Calculations on the CuInZr$_{2}$S$_{6}$ (001) surface (#11) (slab: large) with the study of adsorption in HSE06+D4 (starting from r2SCAN+rVV10's structures) yield an energy of adsorption of CO from the D4-corrected HSE06 hybrid functional of -0.94 eV.
With the study of adsorption in HSE06+D4 (starting from r2SCAN's structures), we obtain for the scandium sesquitelluride (11$\bar{2}$3) surface (#148) an energy of adsorption of CO from the D4-corrected HSE06 hybrid functional of -0.77 eV.